Simulation summary

CdI2-type tin diselenide, sheet, number of layers: 1 by r²SCAN => hole mass (harmonic mean over directions) 0.382 m_e
B4N3P in P-43m, #215 by PW91 => hole mass (harmonic mean over directions) 0.430 m_e
MoTe4W in Pmma, #51 by vdW-DF2 => hole mass (harmonic mean over directions) 1.438 m_e
Hf2O8SnZr in Pm, #6 by LDA (remark: doubtful) => hole mass (harmonic mean over directions) 1.528 m_e
CdS2Sn in R3m, #160, sheet, 2-layer stack by PBE+D3 => hole mass (harmonic mean over directions) 0.279 m_e
SSeSn in P1, #1, sheet, 2-layer stack by PBE+D3(BJ) => hole mass (harmonic mean over directions) 0.436 m_e
berlinite aluminum phosphate in P3_121, #152 by PBE (remark: doubtful) => hole mass (harmonic mean over directions) 3.970 m_e
Bi2Sb4Se3Te6 in C2/m, #12, sheet, 2-layer stack by r²SCAN => hole mass (harmonic mean over directions) 0.404 m_e
KRbSn2O3 in R-3m by LDA => hole mass (harmonic mean over directions) 0.157 m_e, shear modulus (Hill average) 24.87 GPa, Young's modulus (Hill average) 59.95 GPa, elastic constant C11 89.27 GPa, elastic constant C12 26.25 GPa, elastic constant C13 7.21 GPa
Sb4Se3Te3 in Pm by PBE+D3(BJ) (remark: doubtful: the gap is so narrow that the bands may be inverted) => hole mass (harmonic mean over directions) 0.551 m_e
BiSbSeTe2, sheet by PBE => hole mass (harmonic mean over directions) 0.563 m_e
B4C4CaPb in I422, #97 by PBE => hole mass (harmonic mean over directions) 0.434 m_e, shear modulus (Hill average) 72.57 GPa, Young's modulus (Hill average) 183.2 GPa, highest zone-centre vibration of the computed cell 1275 cm⁻¹, Poisson's ratio (Hill average) 0.262, longitudinal speed of sound in a polycrystal 6.849 km/s
AgCl6CsKSb in F-43m, #216 by r²SCAN => hole mass (harmonic mean over directions) 0.422 m_e
cubic barium titanate in Pm-3m, #221 by PBE (remark: doubtful) => hole mass (harmonic mean over directions) 1.197 m_e
Al3AsP2 in Cm, #8 by PBE+D3 => hole mass (harmonic mean over directions) 0.308 m_e
Sb2Se2Te in R-3m, sheet, 1 layer by WC => hole mass (harmonic mean over directions) 0.690 m_e